Calculated properties

Q: What does HISS give for a Ge3≡Ge• dangling bond near the GeO2/Ge(001) interface (0.9 Å into the Ge from interface 1, total charge 0, reaction: Ge-H + HCl → Ge-Cl + H2) (remark: one path at one site in one model; not checked against measurements)?
A: The IS energy vs. isolated neutral passivated site + HCl(g) is 0.40 eV, the energy at the top of the reaction barrier, taking the isolated uncharged passivated site plus HCl in vacuum as zero is 2.29 eV, the energy of the final state with respect to the neutral passivated site alone and a free HCl molecule is 1.01 eV and the ΔE(∞), reactants and products each at infinite separation is 0.28 eV.